We ran r2SCAN on r2SCAN+rVV10 geometries on an N atom (bonded to 2 C and Si, and to Hf of the surface) of intact adsorbed SiH3(NEt2) on amorphous HfO2 with 6.7 OH per nm² (coverage 0.84 per nm²) (remark: one small patch, and a learned potential made the glass) and found that its Bader charge on N in the ground state is -1.49 e, its Bader charge on N in the core-hole state, including the charge of the hole is -1.32 e and its change in adsorbate Bader electron population from the ground state to the core-hole state (overestimates electron transfer) is 0.15. When an N atom (in C8H24N4Ta; bonded to 2 C and Ta; one of 2 alike) of reacted Ta(NMe2)5 (split into C8H24N4Ta (on Al and N) and C2H6N (on Al)) on pristine AlN(101̄0) (at a coverage of 0.59/nm²) is calculated with r2SCAN on r2SCAN+rVV10 geometries (remark: other products may be lower), the Bader charge on N in the ground state is -1.25 e, the Bader charge on N in the core-hole state, including the charge of the hole is -1.19 e, the change in adsorbate Bader electron population from the ground state to the core-hole state (overestimates electron transfer) is 0.31 and the full span of initial-state N 1s XPS shifts within the set of like atoms (highest − lowest) is 0.09 eV. We ran r2SCAN on r2SCAN+rVV10 geometries on an N atom (bonded to 2 C and Si) of intact adsorbed SiH3(NiPr2) on hydroxylated m-ZrO₂(1̄11) at a bridging OH coverage of 4.5 nm⁻² (at a coverage of 0.75/nm²) (remark: a bond of the surface opens) and found that its Bader charge on N in the ground state is -1.49 e, its Bader charge on N in the core-hole state, including the charge of the hole is -1.31 e and its change in adsorbate Bader electron population from the ground state to the core-hole state (overestimates electron transfer) is 0.18. When the Si-Al pair (SiB–AlB) in h-BN (space group P6₃/mmc, hexagonal) (experimental lattice constants, q = +1) is calculated with r²SCAN, the Bader effective charge of an individual N atom at a distance of 3.1 Å from the defect center is -2.30 e, the mean QTAIM charge q(B) of 2 atoms 3.2 Å from the centre of the defect is 2.21 e, the mean QTAIM charge q(B) of 4 atoms 3.4 Å from the centre of the defect is 2.22 e, the mean QTAIM charge q(B) of 2 atoms 3.7 Å from the centre of the defect is 2.21 e, the mean QTAIM charge q(B) of 2 atoms 3.8 Å from the centre of the defect is 2.22 e and the mean QTAIM charge q(B) of 2 atoms 4.1 Å from the centre of the defect is 2.21 e. When Mg on Si's site next to Mg on Si's site in β-Si3N4 (space group P63/m) (charge -2) is calculated with r²SCAN, the Bader effective charge of an individual N atom at a distance of 1.4 Å from the defect center is -1.47 e, the Bader effective charge of an individual N atom at a distance of 2.0 Å from the defect center is -2.30 e, the average Bader charge of 2 N atoms 2.6 Å from the defect center (lower-valued of 2 types at that distance) is -2.29 e, the N QTAIM charge (single atom, 2.6 Å from the defect centre, higher-valued of 2 site types there) is -1.65 e, the mean QTAIM charge q(N) of 2 atoms 3.0 Å from the centre of the defect is -2.29 e and the Bader effective charge of an individual N atom at a distance of 3.2 Å from the defect center is -2.28 e. When an N atom (bonded to 2 H and N, and to Ti of the surface) of intact adsorbed N2H4 on bare, unpassivated (101) surface of the anatase polymorph of TiO₂ (at a coverage of 0.86/nm²) is calculated with r2SCAN on r2SCAN+rVV10 geometries, the Bader charge on N in the ground state is -0.84 e, the Bader charge on N in the core-hole state, including the charge of the hole is -0.99 e and the change in adsorbate Bader electron population from the ground state to the core-hole state (overestimates electron transfer) is 0.20. We ran r2SCAN on r2SCAN+rVV10 geometries on an N atom (in C6H8N, which has no bond to the surface; bonded to 3 H and C; donating 3 H bonds to O) of reacted aniline (turned into C6H8N (with H from the slab, with no bond to the surface)) on OH-terminated α-Al₂O₃(0001) with terminal and bridging OH densities of 5.1 and 5.1 nm⁻², respectively (at a coverage of 0.73/nm²) (remark: other products may be lower) and found that its Bader charge on N in the ground state is -1.31 e, its Bader charge on N in the core-hole state, including the charge of the hole is -1.31 e and its change in adsorbate Bader electron population from the ground state to the core-hole state (overestimates electron transfer) is 0.17. We ran r2SCAN on r2SCAN+rVV10 geometries on an N atom (bonded to 2 H and C, and to Zn of the surface; donating an H bond to F) of intact adsorbed aniline on fluorinated wurtzite ZnO(10-10), with 11.9 F per nm² (coverage 0.75 per nm²) (remark: the surface is metastable, as it has a lower form; a bond of the surface opens) and found that its Bader charge on N in the ground state is -1.25 e, its Bader charge on N in the core-hole state, including the charge of the hole is -1.29 e and its change in adsorbate Bader electron population from the ground state to the core-hole state (overestimates electron transfer) is 0.19.